## amorphous SiO2 of low density, reaction Si-O + H2 → Si-H + H-O of one molecule with one Si-O bond, mean over 3 typical bonds
rev-vdW-DF2 on r2SCAN+rVV10 geometries results
remark: barely checked against measurements; the glass is a bond-switching model; probably about 0.2 eV too low, to judge by coupled cluster on molecules; at some sites the attacked bond doesn't fully break
transition-state energy relative to the gas-phase molecule and pristine glass: 2.52 eV
activation energy relative to the molecule's lowest-energy state next to the bond: 2.59 eV